Computed values

1. Ca3Al2Si2 (Immm), (010) surface, 4.5 Å film: LDA work function 2.58 eV
2. (110)-oriented MgSc₂Fe surface (P4/mmm), 8.8 Å film: r2SCAN work function 3.70 eV
3. NbAsSe₅, Mo-on-Nb substitution (MoNb) in a sheet, 1 in 4: r2SCAN work function 4.76 eV
4. (100)-oriented FePd₂Cu surface (I4/mmm), 5.8 Å film: PBEsol work function 4.83 eV
5. (110)-oriented Ta₂WMn surface (Fm3̄m), 6.6 Å film: HSE06 (remark: doubtful) work function 4.83 eV
6. CaSc4Zn5 (P4/mmm), (101) surface, 6.6 Å film: PBEsol work function 3.44 eV
7. TiNbMo5 (Fmm2), (100) surface, 7.9 Å film: PBEsol work function 3.94 eV
8. (010)-oriented AgSnMnTe₃ surface (P2₁/m), 8.1 Å film: r2SCAN work function 4.99 eV
9. (112̄0)-oriented MnCoGe surface (P6₃/mmc), 8.0 Å film: PBEsol work function 4.76 eV
10. WMo, (100) film, about 8 Å thick, with Ru for the outermost Mo: TASK work function 3.41 eV
11. (010)-oriented Rh₅Al surface (Cmmm), 11.4 Å film: LDA work function 5.11 eV
12. (112̄0)-oriented CuCoS₂ surface (R3̄m), 5.0 Å film: r2SCAN work function 5.29 eV
13. (112̄0)-oriented BaRhCu₂ surface (R3̄m), 6.4 Å film: rev-vdW-DF2 work function 3.48 eV
14. (101̄0)-oriented Zr₂Sn surface (P6₃/mmc), 8.7 Å film: LDA work function 4.27 eV
15. PdPS (P213), (001) surface, 5.8 Å film: LDA work function 5.37 eV
16. TiMo2, (110) film, about 11 Å thick, with Al for the outermost Ti: PBEsol work function 4.51 eV
17. (110)-oriented Y₃Cu₄Si₂ surface (C2/m), 7.6 Å film: PBEsol work function 3.85 eV
18. CaCu₂Al, thin (112̄0)-oriented layer, about 10 Å thick, with Ga for the outermost Al: SCAN+rVV10 work function 3.88 eV
19. (001)-oriented VW₂ surface (I4/mmm), 18.5 Å film: r2SCAN work function 4.24 eV
20. (110)-oriented Mg₂NbIr surface (F4̄3m), 18.0 Å film: r2SCAN work function 3.86 eV
21. NbNi3 (P63/mmc), (0001) surface, 6.4 Å film: TASK work function 4.53 eV
22. (001)-oriented RuAsSe surface (P2₁/c), 5.7 Å film: r2SCAN work function 5.10 eV
23. Y₂IrSi₂, thin (100)-oriented layer, about 13 Å thick (on the ordered crystal's own axes): r2SCAN work function 3.39 eV
24. (100)-oriented BaZn₃Ga surface (I4mm), 9.0 Å film: HSE06 work function 3.39 eV